InTeF7 in P-1 by r²SCAN+rVV10 → density 4.45 g/cm3, E_compound − E_competing phases 84 meV per atom, cohesive energy per atom 3.70 eV/atom
cesium titanium fluoride (Cs₄Ti₃F₁₂) in #71 by r²SCAN+U → density 4.46 g/cm3, E_compound − E_competing phases 60 meV per atom
FeMoO(PO₄) in #15 by DFT-r2SCAN → density 4.62 g/cm3, E_compound − E_competing phases 79 meV per atom, cohesive energy per atom 5.44 eV/atom
intermetallic HfAuIn in #216 by DFT-r2SCAN → density 12.30 g/cm3, E_compound − E_competing phases -56 meV per atom, cohesive energy per atom 4.59 eV/atom
YbTaO₂N in #62 by DFT-r2SCAN → density 10.94 g/cm3, cohesive energy per atom 6.73 eV/atom, D(EF) 0.69 per eV per atom
Cr₇Se₉Cl₃ in #1 by DFT-r2SCAN → density 4.76 g/cm3, E_compound − E_competing phases 44 meV per atom, cohesive energy per atom 3.63 eV/atom
vanadium tungsten oxide (V₄WO₁₃) in #25 by DFT-r2SCAN → density 4.26 g/cm3, E_compound − E_competing phases 19 meV per atom, cohesive energy per atom 5.95 eV/atom
BaMnSbP in #129 by DFT-r2SCAN → density 5.33 g/cm3, E_compound − E_competing phases 54 meV per atom, cohesive energy per atom 3.74 eV/atom, D(EF) 0.06 per eV per atom
wolframite-type ScTaO4 in P2/c by DFT-r2SCAN → density 6.89 g/cm3, E_compound − E_competing phases -71 meV per atom, cohesive energy per atom 7.37 eV/atom
rubidium chromium bromide (RbCrBr₃) in #14 by r²SCAN+rVV10 → density 4.22 g/cm3, cohesive energy per atom 3.22 eV/atom
Rb₂Ba₂(O₂)₃ in #199 by DFT-r2SCAN → density 5.04 g/cm3, E_compound − E_competing phases 69 meV per atom, cohesive energy per atom 3.90 eV/atom
lanthanum manganese iron phosphide (LaMnFeP₂) in #119 by DFT-r2SCAN → density 5.93 g/cm3, E_compound − E_competing phases 88 meV per atom, cohesive energy per atom 4.68 eV/atom, D(EF) 0.38 per eV per atom
cesium nickel tin fluoride (Cs₂NiSnF₆) in #225 by r²SCAN+U → density 5.29 g/cm3, E_compound − E_competing phases 116 meV per atom
Sr₂Ti₂Sb₂OF₂ in #139 by DFT-r2SCAN → density 5.30 g/cm3, D(EF) 0.24 per eV per atom
Na₂SO₄ in #227 by DFT-PBE → density 2.85 g/cm3, E_compound − E_competing phases 119 meV per atom, cohesive energy per atom 4.21 eV/atom; vs observed: Na2SO4 (Fddd): cohesive energy = 2877.2 kJ/mol (enthalpy of atomisation at 298.15 K); Na2SO4 (orthorhombic, Fddd): density = 2.663 g/cm³
Sn5Ge2As2Te10 in Cm by r²SCAN+rVV10 → density 6.36 g/cm3, cohesive energy per atom 3.12 eV/atom, D(EF) 0.03 per eV per atom